ScPd2Cd (space group Fm-3m, cubic) by SevenNet-l3i5 (machine-learned potential) -> elastic modulus C11 115.8 GPa, elastic modulus C12 119.0 GPa, elastic modulus C44 36.88 GPa
TiMoCo3Al3 (space group P-4m2, tetragonal) by PET-OMat-S (machine-learned potential) -> elastic modulus C11 172.1 GPa, elastic modulus C12 201.9 GPa, elastic modulus C13 124.3 GPa, elastic modulus C33 225.9 GPa, elastic modulus C44 61.34 GPa
CuAlSiO4 (space group I-4) by SevenNet-0+D3(BJ) (machine-learned potential) -> elastic modulus C11 100.7 GPa, elastic modulus C12 90.54 GPa, elastic modulus C13 81.24 GPa, elastic modulus C33 128.8 GPa, elastic modulus C44 41.23 GPa
TaPt (space group Pm-3m, cubic) by DFT (LDA) (remark: doubtful: the cell is unstable against strain in DFT) -> elastic modulus C11 143.3 GPa, elastic modulus C12 342.5 GPa, elastic modulus C44 47.08 GPa
Au2CuSb4 (space group R-3m, rhombohedral) by PET-OMat-S (machine-learned potential) -> elastic modulus C11 74.82 GPa, elastic modulus C12 50.33 GPa, elastic modulus C13 50.31 GPa, elastic modulus C33 60.32 GPa, elastic modulus C44 -174.3 GPa
Ga7N2P2Sb3 (space group R3m, rhombohedral) by PET-OMat-S (machine-learned potential) -> elastic modulus C11 53.34 GPa, elastic modulus C12 63.33 GPa, elastic modulus C13 45.41 GPa, elastic modulus C33 123.3 GPa, elastic modulus C44 20.78 GPa
KIF (space group I4/mmm, tetragonal) by PET-MAD-S 1.6 (machine-learned potential) -> elastic modulus C11 38.66 GPa, elastic modulus C12 6.20 GPa, elastic modulus C13 13.44 GPa, elastic modulus C33 73.48 GPa, elastic modulus C44 -1.39 GPa
La2CdZnBi2O2 (space group P-4m2, tetragonal) by BEEF-vdW -> elastic modulus C11 100.9 GPa, elastic modulus C12 31.78 GPa, elastic modulus C13 26.40 GPa, elastic modulus C33 58.49 GPa, elastic modulus C44 0.15 GPa
Pb4ZnS2Se3 (space group R-3m, rhombohedral) by PET-OMat-S (machine-learned potential) (remark: doubtful: the cell is unstable against strain in DFT) -> elastic modulus C11 44.45 GPa, elastic modulus C12 67.56 GPa, elastic modulus C13 41.33 GPa, elastic modulus C33 79.78 GPa, elastic modulus C44 14.62 GPa
Cu4ZnGa3 (space group R-3m) by PET-OMat-S (machine-learned potential) -> elastic modulus C11 124.1 GPa, elastic modulus C12 91.77 GPa, elastic modulus C13 75.38 GPa, elastic modulus C33 141.3 GPa, elastic modulus C44 2.14 GPa
zincblende lead telluride (space group F-43m, cubic) by DFT (LDA) (remark: doubtful: the cell is unstable against strain in DFT) -> elastic modulus C11 30.96 GPa, elastic modulus C12 30.15 GPa, elastic modulus C44 -8.12 GPa
NbMoCo (space group P3m1, trigonal) by MACE-MPA-0 (machine-learned potential) -> elastic modulus C11 240.6 GPa, elastic modulus C12 223.0 GPa, elastic modulus C13 133.1 GPa, elastic modulus C33 298.1 GPa, elastic modulus C44 4.57 GPa
Gd2S2Te (space group I4/mmm, tetragonal) by PET-OMat-S (machine-learned potential) -> elastic modulus C11 66.33 GPa, elastic modulus C12 38.79 GPa, elastic modulus C13 17.06 GPa, elastic modulus C33 77.20 GPa, elastic modulus C44 -19.64 GPa
Ca3Ga3Sn2VO14 (space group P321) by PET-OMAD-S+D3(BJ) (machine-learned potential) -> elastic modulus C11 97.56 GPa, elastic modulus C12 133.6 GPa, elastic modulus C13 81.72 GPa, elastic modulus C33 222.7 GPa, elastic modulus C44 8.91 GPa
LuN2 (space group Fm-3m, cubic) by DFT (LDA) (remark: doubtful: the cell is unstable against strain in DFT) -> elastic modulus C11 -25.05 GPa, elastic modulus C12 258.5 GPa, elastic modulus C44 52.41 GPa
PbInAlF6 (space group P312, trigonal) by vdW-DF-C09 (remark: doubtful: the cell is unstable against strain in DFT) -> elastic modulus C11 77.94 GPa, elastic modulus C12 75.81 GPa, elastic modulus C13 25.23 GPa, elastic modulus C33 22.68 GPa, elastic modulus C44 12.94 GPa